DFT results

SrVNO2 (P4mm, No. 99) | PBEsol (remark: doubtful) | mean electron effective mass: 0.54 m_e
Cu2GeS3 (Imm2, No. 44), [010] axis strained uniaxially by -0.75% | HSE06 | energy relative to the unstrained cell: 0.328 meV/atom | uniaxial stress, positive in tension: -0.764 GPa
In2HfN2 (R-3m, No. 166) | BEEF-vdW | volume: 18.5 Å³/atom
Ti2Co3Cu (R-3m, No. 166) | PBEsol | density of states within about 0.2 eV of the Fermi level: 1.415 states/eV per atom | spin polarisation near the Fermi level: -31.41 % | shear modulus (Hill average): 91.40 GPa | Young's modulus (Hill average): 236.8 GPa | elastic constant C11: 344.1 GPa | elastic constant C12: 147.7 GPa
Cu2InCoSe4 (I-42m, No. 121) | r2SCAN+rVV10 | density of states within about 0.2 eV of the Fermi level: 0.456 states/eV per atom | spin polarisation near the Fermi level: 44.21 % | largest spin moment on one atom: 2.209 μB
SrMgAg5 (I-4m2, No. 119), [001] axis strained uniaxially by -1.5% | PET-OMAD-S (machine-learned potential) (remark: without LO-TO splitting) | highest zone-center phonon frequency: 289 cm-1
Sr2NiCuSb2 (P-6m2, No. 187) | r2SCAN | density of states within about 0.2 eV of the Fermi level: 0.536 states/eV per atom | Drude plasma energy (mean over directions): 3.153 eV | Drude plasma energy (in the basal plane): 3.843 eV | resistivity times mean free path, ρλ (mean over directions): 27.89 10⁻¹⁶ Ω m² | resistivity times mean free path, ρλ (in the basal plane): 19.50 10⁻¹⁶ Ω m²
CuSiAsO (R3m, No. 160) | PBEsol (remark: without LO-TO splitting) | highest zone-center phonon frequency: 881 cm-1
ordered AlP0.875As0.125 (R3m, No. 160) | LDA | computed smallest direct gap: 2.143 eV
Ag2Te2Se (C2/m, No. 12) | PET-MAD-S 1.6 (machine-learned potential) | shear modulus (Hill average): 8.18 GPa | Young's modulus (Hill average): 23.41 GPa | Poisson's ratio (Hill average): 0.431 | longitudinal speed of sound in a polycrystal: 3.137 km/s | transverse speed of sound in a polycrystal: 1.093 km/s | elastic Debye temperature: 123.8 K
Cu3Au-type Pt3Pb | OFR2 | formation energy: -0.11 eV/atom
NbMo5PtCu (Pmm2, No. 25) | HSE06 (remark: doubtful: it includes the strain energy of another functional's geometry) | formation energy: 0.04 eV/atom
YAgOS (R-3m, No. 166) | r2SCAN | hole mass (harmonic mean over directions): 1.428 m_e
NOF (P212121, No. 19), at a pressure of 1.5 GPa | DD-r2SCANH (remark: doubtful: the cells may differ in a second way, such as a distortion that only some of them made, so their differences needn't come from the stated change) | computed smallest direct gap: 6.130 eV
Pb2SnSe2Te (P-3m1, No. 164) | r2SCAN+SOC | volume: 30.2 Å³/atom
Sn2SSe (I41/amd) | PET-MAD-S 1.6 (machine-learned potential) | lowest optical phonon at the zone centre (negative if imaginary): -102.1 cm⁻¹
CoPtF6 (R-3, No. 148), under biaxial strain of +1.6% in the (10-10) plane, other dimensions fixed | r2SCAN (remark: without LO-TO splitting) | highest zone-center phonon frequency: 554 cm-1
W2CrSi2C5 (P3m1, No. 156) | SevenNet-l3i5 (machine-learned potential) | volume: 11.4 Å³/atom
CuCd2As2O8 (P-1, No. 2) | HSE06 | computed band gap: 3.65 eV
InGa3P3Bi (R3m, No. 160) | PBEsol | lowest optical phonon at the zone centre (negative if imaginary): 30.73 cm⁻¹
Na3IF2 (P-3m1) | SOGGA11 | mean electron effective mass: 0.58 m_e
TaWZr2C4 (P2/m, No. 10) | HISS+SOC | computed band gap: 0.00 eV
HfTiN (P3m1, No. 156) | PBEsol | resistivity times mean free path, ρλ (along c): 8.065 10⁻¹⁶ Ω m²
K2ThBr6 (P-31m, No. 162), [11-20] axis strained uniaxially by -2% | rVV10 | computed band gap: 3.80 eV